Calculations on NiCu3Al6 [P3m1, no. 156] with DFT-r2SCAN yield a ρ × λ (worst axis) of 18.5 ×10⁻¹⁶ Ω m².
Calculations on Tl2CuBrCl3 [Immm] with DFT-HSE06 yield a size of the largest magnetic moment inside any copper atomic sphere of 0.66 Bohr magnetons.